Within rev-vdW-DF2, an ordered monolayer of the thiol C11H24S (R-SH → RS* + H*, R = undecyl, H* on a surface anion) on unpassivated (110) face of rutile-structured TiO₂ (packing density 3.49 molecules/nm², 2 per supercell) (remark: sensitive to the slab's thickness; protons moved, so the layer isn't quite the equation's product) is found to have a number of tail bonds in the gauche conformation of 0 per cell, a mean count of surface attachment bonds of 1 per molecule and a bond length ⟨r(S_mol–Ti_surf)⟩ of 2.58 Å.